Simulation summary

At the a photovoltaic cell's simulation (drift-diffusion, with HSE06's gap and AMSET on r²SCAN's bands) level, Sr3Si2As4 [C2/c] shows a cell efficiency under the lamp of 13.8 %, a fill factor under the lamp of 72 %, a short-circuit current per watt under the lamp of 327 mA/W and an open-circuit voltage under the lamp of 0.58 V.
At the a photovoltaic cell's simulation (drift-diffusion, with HSE06's gap and AMSET on r²SCAN's bands) level, ZrGeO3 [R-3] shows a cell efficiency under the lamp of 0 %.
According to a photovoltaic cell's simulation (drift-diffusion, with HSE06's gap and AMSET on r²SCAN's bands), Cd2Mg2Te3Se [C2] has a cell efficiency under the lamp of 13.5 %, a fill factor under the lamp of 82 %, a short-circuit current per watt under the lamp of 142 mA/W and an open-circuit voltage under the lamp of 1.16 V.
At the a photovoltaic cell's simulation (drift-diffusion, with HSE06's gap and AMSET on r²SCAN+U's bands) level, Hg2MgSe3 [Cmc2_1] (light: lamp, lifetime: 1, gap: HSE06, bands: semilocal) shows a cell efficiency under the lamp of 4.691 %, an open-circuit voltage under the lamp of 0.20 V, a short-circuit current per watt under the lamp of 456 mA/W and a fill factor under the lamp of 51 %.
According to a photovoltaic cell's simulation (drift-diffusion, with HSE06's gap and AMSET on r²SCAN's bands), BiAg3Te3 [R-3] has a cell efficiency under the lamp of 0 %.
According to a photovoltaic cell's simulation (drift-diffusion, with HSE06's gap and AMSET on r²SCAN's bands), MgCdZn2Te4 [I-4] (light: lamp, lifetime: 1, gap: HSE06, bands: semilocal) has a cell efficiency under the lamp of 19.8 %, an open-circuit voltage under the lamp of 1.06 V, a short-circuit current per watt under the lamp of 230 mA/W and a fill factor under the lamp of 81 %.
At the a photovoltaic cell's simulation (drift-diffusion from r²SCAN+rVV10 and HSE06, with an input set by hand) level, anti-Ruddlesden–Popper Ca4As2O (light: lamp, lifetime: 1, gap: HSE06, bands: semilocal, shift: -0.13) (remark: with an input set by hand) shows a cell efficiency under the lamp of 14.88 %, an open-circuit voltage under the lamp of 0.81 V, a short-circuit current per watt under the lamp of 236 mA/W and a fill factor under the lamp of 78 %.
At the a photovoltaic cell's simulation (drift-diffusion, with HSE06's gap and AMSET on r²SCAN's bands) level, ZnCd2Se2S [Cmc2_1] shows a cell efficiency under the lamp of 22.2 %, a fill factor under the lamp of 80 %, a short-circuit current per watt under the lamp of 279 mA/W and an open-circuit voltage under the lamp of 1.00 V.
According to a photovoltaic cell's simulation (drift-diffusion, with HSE06's gap and AMSET on r²SCAN's bands), zinc-blende Ge0.5Si0.5 has a cell efficiency under the lamp of 0 %, a fill factor under the lamp of 30 %, a short-circuit current per watt under the lamp of 17 mA/W and an open-circuit voltage under the lamp of 0.04 V.
At the a photovoltaic cell's simulation (drift-diffusion, with HSE06's gap and AMSET on r²SCAN's bands) level, Ba2SiSe4 [P2_1/m] shows a cell efficiency under the lamp of 0 %.
At the a photovoltaic cell's simulation (drift-diffusion, with HSE06's gap and AMSET on r²SCAN's bands) level, ordered CdTe0.2Se0.8 [I-4] (light: lamp, lifetime: 1, gap: HSE06, bands: semilocal) shows a cell efficiency under the lamp of 14.6 %, an open-circuit voltage under the lamp of 0.45 V, a short-circuit current per watt under the lamp of 473 mA/W and a fill factor under the lamp of 68 %.
According to a photovoltaic cell's simulation (drift-diffusion, with HSE06's gap and AMSET on r²SCAN's bands), Ra3Bi2O6 [I4/mmm] has a cell efficiency under the lamp of 5.7 %, a fill factor under the lamp of 56 %, a short-circuit current per watt under the lamp of 393 mA/W and an open-circuit voltage under the lamp of 0.26 V.